DFT results

Formula; Case; Theory; Remark; Result
a-SiO2 (4.1 OH/nm²); reaction O-H* + Ti(NMe2)4 → O-Ti(NMe2)3* + HNMe2 (Ti(NMe2)4 = tetrakis(dimethylamido)titanium), cell footprint 1.45 nm²; ωB97M-V//r2SCAN+rVV10; "r2SCAN+rVV10 missed its lab check on barriers; a higher saddle may lie on the way; an unconfirmed saddle; one patch of a glass that a learned potential made; the saddle may be that of another motion; the slab has a lower form"; "energy of the transition state with respect to the separated reactants -1.34 eV; largest on-path barrier, referenced to a local minimum along the path 0.01 eV"
bare Ru(0001); "reaction HfCp(NMe2)3 → C11H22HfN3* + H* (by C-H scission; HfCp(NMe2)3 = (cyclopentadienyl)tris(dimethylamido)hafnium) at a full inhibitor layer of ethanol (bound by EtOH → C2H5O* + ½ H2; 5.7 per nm²), 1.57 nm² cell"; rev-vdW-DF2//r2SCAN+rVV10; "not checked against measurements; an unconfirmed saddle; the inhibitors move aside, over an unknown barrier"; "energy of the transition state with respect to the separated reactants 1.29 eV; activation energy E_a referenced to the adsorbed state 1.84 eV; transition-state energy difference between the inhibited and uninhibited surfaces (inhibited − uninhibited, each at its best site) 3.62 eV"